Sc3Ru2NiSn3, slab cut parallel to the (10-10) plane, thickness: approx. 13 Å, indexing: ordered cell, substitution: Hf for outermost Sc | HISS+SOC | work function: 4.28 eV
TiV2(10-10) surface (P63/mmc), d_slab = 13.0 Å | SOGGA | work function: 4.01 eV
LaPt4Zn2Al(10-10) surface (R-3m), d_slab = 6.2 Å | r2SCAN | work function: 4.04 eV
NbRhNi2(100) surface (Pmmn), d_slab = 8.5 Å | PBEsol | work function: 5.06 eV
Ag2Cu3Al2(001) surface (C2/m), d_slab = 6.9 Å | r2SCAN | work function: 4.13 eV
B20 PdAl(110) surface, d_slab = 13.7 Å | PBEsol | work function: 4.58 eV
TiWB2(010) surface (Pmc21), d_slab = 9.0 Å | HSE06 | work function: 4.43 eV
AgAuPdSn(11-20) surface (P3m1), d_slab = 6.2 Å | r2SCAN+D3(BJ)+SOC | work function: 4.43 eV
ZrNb2C2, slab cut parallel to the (100) plane, thickness: approx. 10 Å, indexing: ordered cell, substitution: Ge for outermost C | HISS | work function: 4.62 eV
Tb2Fe2CSi2(010) surface (C2/m), d_slab = 5.8 Å | PBEsol | work function: 3.97 eV
Fe2Pd6Cu(100) surface (Fmmm), d_slab = 5.8 Å | r2SCAN | work function: 4.73 eV
molybdenum diarsenide (MoAs2) (C2/m), (110) surface plane, d_slab = 9.1 Å | PBEsol | work function: 4.75 eV
HfTi2Si2(100) surface (P4/mbm), d_slab = 6.9 Å | HSE06 | work function: 3.97 eV
Nb2CSTe (P3m1), free-standing 2D crystal, 3-layer | HISS (remark: doubtful) | work function: 5.93 eV
VRh2Ga(110) surface (P4/mmm), d_slab = 3.9 Å | HSE06 | work function: 4.56 eV
HfCoPt2 (I4/mmm), (100) surface, 7.8 Å film | r2SCAN | work function: 4.38 eV
Hf3TiIn(110) surface (Cmcm), d_slab = 8.1 Å | vdW-DF3-opt2 | work function: 4.10 eV
ZrSnSe4, free-standing 2D crystal | PBEsol | work function: 5.86 eV
IrRhNi2Al4(110) surface (P4/mmm), d_slab = 4.1 Å | PBEsol | work function: 4.89 eV
LaIr2In2(100) surface (I4/mmm), d_slab = 6.4 Å | HSE06 | work function: 3.99 eV
MnFe2Co8Ni (Cmm2), (010) surface, 5.2 Å film | HSE12 (remark: doubtful) | work function: 4.00 eV
Ca3Mg3In2 (P-62m), (10-10) surface, 6.9 Å film | r2SCAN | work function: 2.96 eV
YPtAu2(100) surface (I4/mmm), d_slab = 6.1 Å | SOGGA | work function: 4.45 eV
RuPt2(001) surface (I4/mmm), d_slab = 17.5 Å | rev-vdW-DF2 | work function: 5.74 eV